compound & space group & system & functional & remark & result \\
\hline
Mo2Ag2Cu & I4mm & +2.4% uniaxial strain along [001], other dimensions held & LDA & - & electronic density of states near the Fermi level (within about 0.2 eV) 0.729 states/eV per atom \\
MgRb$_2$SiTe$_4$ & No. 121 & - & BLYP & - & m$_e$* 0.55 mₑ \\
IrGe & P6$_3$/mmc, No. 194 & - & HSE06 & - & electronic density of states near the Fermi level (within about 0.4 eV) 0.301 states/eV per atom; maximum zone-centre vibrational frequency of the computational cell 232.3 cm-1 \\
HfNbMo2N4 & P3m1 & - & vdW-DF3-opt1 & doubtful: the average over energy may be far from the value at the Fermi level itself, and can even change the other way & electronic density of states near the Fermi level (within about 0.2 eV) 0.526 states/eV per atom \\